* Hf2B2C (space group P6_3/mmc, hexagonal): r²SCAN average volume per atom 10.9 Å3/atom
* La3BeTiTe3S4 (space group P63): r²SCAN calculated VBM–CBM gap 0.26 eV
* Rb6Er8O12(O2)3 (space group P-1): r²SCAN0 enthalpy of formation -2.86 eV/atom
* NaBiS2 (space group C2/c, monoclinic): r²SCAN average volume per atom 24.1 Å3/atom